When Sc2Zr3N4 (C2/m) (spin-orbit: if heavy) is calculated with isotropic Eliashberg theory in r2SCAN, the r2SCAN-based isotropic Migdal–Eliashberg critical temperature corrected for spin-orbit interaction where applicable is 0.6 K.